Computed values

ZrTiSe2Te2 [No. 156] by TASK => density of electronic states g(E) within roughly 0.4 eV on either side of the Fermi level 0.267 states/eV per atom
NpAsTe [No. 129] by PBEsol => volume per atom 23.8 Å3/atom
Fe4CoSi [No. 123] by PBEsol => polycrystalline shear wave velocity 3.777 km s⁻¹, θ_D from elastic constants 568.7 K
Zn2In3AlO8 [R-3m], neutral Al-on-Zn antisite, 28-atom cell, from the pure elements by MACE-MPA-0+D3(BJ) (machine-learned potential) => defect formation enthalpy ΔH_f -2.20 eV
BiTeO4 [Cc], neutral Te-on-Bi antisite (8-fold site), 24-atom cell by HSE06 => theoretical largest energy gap near the Fermi level 1.971 eV, theoretical electronic gap between occupied and empty levels 0.000 eV
beta-As2Te3 [R-3m], sheet, 3 layers by r2SCAN+D3(BJ) => electron affinity χ 4.36 eV
Ca2Cu3AlGe4 [No. 115], N_{i}[0] center, 30-atom host supercell by r2SCAN+D3(BJ)+SOC => density of electronic states g(E) within roughly 0.4 eV on either side of the Fermi level 0.262 states/eV per atom
Ca4As7P [Cm] by PBEsol => ΔE_f -0.76 eV per atom